Compound, System, Method, Remark, Energy along the normal that the reflected F lacks to escape [eV], Lateral kinetic energy of the reflected F (as it comes clear) [eV]
bare Si(100) p(2x2) slab with tilted dimers, "one impact of a neutral 25 eV F atom, normal incidence, aimed 0.1 Å from the topmost Si atom, impact parameters 0.10 Å to top-layer Si and 1.82 Å to Si lying 1.4 Å below the top, slab temperature 0 K", r2SCAN molecular dynamics, "not checked against measurements; the pseudopotentials make the closest collision's repulsion too low; the slab is thin for this impact; one trajectory, not a mean", 0.82, 0.28